DFT results

WMoSiGe3 (Amm2), neutral antisite Si on the W sublattice, relative to the pure elements, supercell of 36 atoms by PET-OMAD-S (machine-learned potential) -> formation energy 3.1 eV
MgRh2 (P63/mmc), (10-10) surface plane, 13.2 Å thin film by HSE12 -> density of states within about 0.2 eV of the Fermi level 0.402 states/eV per atom
La2NSeF (C2/m) by HSE06 -> formation energy -2.6 eV/atom
Ca4Hf4O11 (Pm) by HSE06 -> lattice constant a 5.582 Å, lattice constant b 7.982 Å, lattice constant c 5.727 Å
Cd3Zn2SeTe4 (R3m), (11-20) surface plane, 4.4 Å thin film by PBEsol -> surface energy 0.2 J/m2
Mn2FeSn (F-43m), (110) surface, 4.2 Å film by HISS (remark: doubtful: it includes the strain energy of another functional's geometry) -> surface energy 0.3 J/m2
Ca2Mn2CuNiAs4 (I212121) by PET-OMat-S (machine-learned potential) -> formation energy -0.5 eV/atom
Rb3RhF6 (P-3m1) by PBEsol (remark: doubtful) -> mean electron effective mass 4.30 m_e
Ti2V5W5 (P3m1), neutral Ti-site vacancy (14-fold site), calculated in a cell of 36 atoms by r2SCAN -> density of states within about 0.4 eV of the Fermi level 1.134 states/eV per atom
Mo2C (Pbcn) by r2SCAN -> volume 12 Å³/atom
L12 AuCu3, substitutional Ru impurity at the Cu site, substituted fraction x = 1/24 by HSE06 -> density of states within about 0.4 eV of the Fermi level 0.251 states/eV per atom
Nb3VGa2C2 (P3m1), (11-20) surface plane, 7.7 Å thin film by r2SCAN -> surface energy 2.5 J/m2
NiGeP3 (Cc) by r2SCAN -> formation energy -0.2 eV/atom
Nb2Au3 (I4/mmm), (110) surface, 8.1 Å film by HSE06 -> density of states within about 0.2 eV of the Fermi level 0.665 states/eV per atom
Ru2Co3NiAl6 (Pmmm), substitutional Ge impurity at the Al site (next to 6 Al, 4 Co, 2 Ni and 2 Ru), substituted fraction x = 1/12 by HSEsol -> density of states within about 0.4 eV of the Fermi level 0.208 states/eV per atom
Ac2CoSnO6 (C2/m), neutral O vacancy (5-fold site), 30-atom cell by r2SCAN (remark: not the ground state) -> net spin moment of the cell 9 μB, largest spin moment on one atom 2.598 μB